[HISS] +2 charge state of a peroxide created by self-trapping of holes in a-Ga-Zn-O (Ga-to-Zn ratio of 5 to 1), on atoms within a few Å of an O site at the top of the valence band, originally bonded to Zn at 1.89 Å, Ga at 1.90 Å, Zn at 1.95 Å, Fermi level at the conduction band minimum, against the perfect film (remark: a learned potential made the glass; not checked against measurements, and a related check on crystals missed; one site in one model): E_form, charge state +2 = 5.99 eV
[HSE06] monoclinic HfO₂ (space group P2₁/c), Ca_Hf center: d_NN(Ca–O) at q = -2 = 2.19 Å, calcium displacement from the lattice site in the -2 charge state = 0.05 Å
[LC-ωPBE-D3(BJ)/SMD//B3LYP-D4] aqueous cleavage of the Sn-O bond of Sn(CH3)(OH)2-OSn(OH)2CH3 (a cluster model of a tin-oxo resist) by HF2⁻ with NH4⁺, route starting with metal binding of the new group, in 1 M pre-associated etchant with 3 extra explicit solvent waters (remark: this method missed its lab check; includes the metal's uptake of water; the metal may hold too few waters; forms with a further bridge, which can be much lower, were left out): Gibbs free energy of the reactant complex relative to the separated reactants at 25 °C = -5.7 kJ/mol, G_rel of the 1st TS (forming Sn–F bond, 25 °C, zero at separated reactants) = 3.4 kJ/mol, free energy of intermediate 1 (bond not yet cleaved, new ligand other than water bound to the metal) at 25 °C with respect to the separated reactants = -37.5 kJ/mol, G_rel(TS2) at 25 °C (Sn–F bond making, isolated reactants = 0) = 4.3 kJ/mol, Gibbs free energy change at 25 °C from the separated reactants to the second intermediate, with the bond intact and a new non-water ligand on the metal center = -31.7 kJ/mol, Gibbs free energy of TS3 (2 H transfers) relative to the separated reactants at 25 °C = -5.9 kJ/mol
[harmonic transition-state theory on r²SCAN+rVV10//rev-vdW-DF2] Mo(cyclo-CCHCHCHCHCH)(C₆H₆)* → Mo(C₆H₆)* + cyclo-CCHCHCHCHCH* on Mo(321) (remark: the same calculation in rev-vdW-DF2 missed its lab check on barriers; the barrier may be too low, as DFT didn't follow the whole path; the barrier may be far too high, as the path may not begin at the reactant's lowest pose): log10 of the forward rate constant in s⁻¹ at 200 °C = 4.9, log10 of the forward rate constant in s⁻¹ at 300 °C = 6.4, log10 of the forward rate constant in s⁻¹ at 400 °C = 7.4, 300 °C reverse rate constant per site at unit coverages, log10(k/s⁻¹) = 4.3
[r²SCAN+rVV10] fluorine substituted for oxygen at the 180° domain wall on the (11-20) plane of LiNbO₃ (space group R3c), on the Y wall with the defect in charge state +1 at (0.25, 0.625, 0.875) of the paraelectric parent's rhombohedral cell, one defect every 82 Å² of wall: smallest F bond length, most stable domain-wall configuration = 1.95 Å, AIM charge of F (Bader partitioning) at its optimal site at the domain wall = -0.82 e, distance from F to its nearest bonded neighbour in the preferred domain = 2.02 Å, Bader partial charge of the fluorine atom in its preferred domain = -0.82 e
[ωB97M-V//ωB97X-D3(BJ)] the reactant complex of the gas-phase ligand exchange RhCl(CO)2 + Zn(C2H5)2 → Rh(C2H5)(CO)2 + Zn(C2H5)Cl, singlet (remark: not checked against measurements): enthalpy at 298 K with respect to the infinitely separated reactants = -89.7 kJ/mol
[r²SCAN molecular dynamics] Si (space group Fd-3m), recoiling Si atom, bonded to 4 Si, 144-atom cell at 0 K, kicked along [1 0.28 0.54], 26° from pointing at a bonded neighbour, on a line that passes 1.0 Å from the Si atom 2.1 Å ahead, one trajectory after a recoil of 20.6 eV (remark: from the last frame, without relaxing): number of silicon vacancies remaining = 1, final N_int + N_off-site + N_antisite = 1, N_repl (same-species replacements) = 0.00, final PKA displacement = 0.3 Å
[r²SCAN+rVV10] CaTiO₃ in the hexagonal 4H structure, P31c symmetry, under stress-free conditions (remark: not checked against measurements; the 4H hexagonal cell's phonons weren't tested): average Ca bond length = 2.367 Å, effective coordination number (ECN) of calcium = 5.8, average Ti bond length = 1.938 Å, effective coordination number (ECN) of titanium = 5.4
[r²SCAN+rVV10] Hf-doped wurtzite AlN with Hf on 18.8% of cation sites and charge-compensating vacancies on 6.25% of cation sites, σ = 0, single SQS configuration, Al₃₆Hf₉N₄₈ (remark: this method missed its lab check): ε_∞ perpendicular to c = 4.79, optical dielectric constant along the c-axis = 5.05
[transition-state theory on ωB97M-V//r²SCAN+rVV10] H/GaN(000-1), reaction Ga(CH3)3(g) + H* → Ga(CH3)2* + CH4(g) (exchange with a surface group; the molecule's C atom bonds to the surface group's H atom, and the rest of the molecule stays on the surface) at a surface N atom, 0.75 ML H coverage, 1.05 nm² surface cell (remark: not checked against measurements): base-10 logarithm of the per-site rate (s⁻¹, per free site) of barrier crossing from the gas at 1 Torr and 700 °C = 0.8, base-10 logarithm of the per-site rate (s⁻¹, per free site) of barrier crossing from the gas at 1 Torr and 900 °C = 0.7, base-10 logarithm of the per-site rate (s⁻¹, per free site) of barrier crossing from the gas at 1 Torr and 1100 °C = 0.7, lg(k/s⁻¹), adsorbed state → TS, at 700 °C = 5.8, lg(k/s⁻¹), adsorbed state → TS, at 900 °C = 7.2, lg(k/s⁻¹), adsorbed state → TS, at 1100 °C = 8.2
[r²SCAN+rVV10] (Lu, Ta) co-doped monoclinic ZrO₂ (P21/c) with 12.5% Lu and 12.5% Ta on the cation sites, σ = 0, single SQS configuration, Zr₂₄Lu₄Ta₄O₆₄ (remark: not checked against measurements): total energy difference with respect to the polar Pca2_1 polymorph = -24.5 meV per formula unit
[ωB97M-V/SMD//B3LYP-D4 with no outer waters] [Si(OH)₄](aq) + C₃H₄O₄(aq) = [Si(C₃H₃O₄)(OH)₃](aq) + H₂O, ligand, in any protonation state: malonate (remark: not checked against measurements, and ωB97M-V/SMD's mean absolute error on binding constants is 8.1 log units): common logarithm of the reaction equilibrium constant at 25 °C = -4.2, standard Gibbs free energy of reaction at 25 °C = 23.9 kJ/mol
[transition-state theory on r²SCAN+rVV10] fluorosilicate glass (SiOF) with 7% F (modelled as Si36F8O68), reaction Si-F + HBr → Si-Br + HF of one molecule with one Si-F bond, at one 1.58 Å bond picked for a low product, with the attacked Si bonded to 1 F and 3 O, and the leaving F to 1 Si (remark: not checked against measurements; the glass is a bond-switching model; no tunnelling or back reaction): lg A at 25 °C (prefactor A in s⁻¹, incl. ZPVE contribution) = 12.4, log10 of the first-order rate constant in s⁻¹ at 400 °C for a molecule adjacent to the bond = -2.3, log10 of the reaction rate per bond in s⁻¹ at 400 °C, in equilibrium with the gas at 1 bar = -5.7, lg A at 400 °C (prefactor A in s⁻¹, incl. ZPVE contribution) = 11.8, log10 of the first-order rate constant in s⁻¹ at 900 °C for a molecule adjacent to the bond = 3.5, log10 of the reaction rate per bond in s⁻¹ at 900 °C, in equilibrium with the gas at 1 bar = -0.8
[PBE0-D3(BJ)//ωB97X-D3(BJ)] dissociative ionization of gaseous MnH(CO)₂ by electron impact to give MnH(CO) + CO⁺ + 2 e⁻ (remark: not checked against measurements; a ground state's spin is unsure): minimum energy thermochemically required for the reaction at 0 K = 14.73 eV
[rev-vdW-DF2] amorphous SiO₂ with 4.1 OH/nm², band of the Si-O stretch of OH bonded to Si (mixed with the motion of the slab's own bonds; one mode per cell) at the reacting site after the step O-H* + SiMe3Cl → O-SiMe2Cl* + CH4, computational cell 1.5 nm² in area (remark: one small patch, and a learned potential made the glass; the product may have lower forms): mean internuclear distance r of the bonds taking part in the stretch = 1.644 Å
[ωB97X-D3(BJ)] gaseous Te(SiMe3)2, name: bis(trimethylsilyl)tellurium: zero-point energy E_ZP = 6.142 eV